Simulation summary

In₂Ba₃As₂P₂ (space group Cm); SG4 (remark: doubtful: it includes the strain energy of another functional's geometry); enthalpy of mixing ΔH_mix from the C2/m end members Ba₃In₂As₄ and Ba₃In₂P₄: 3.229 meV/atom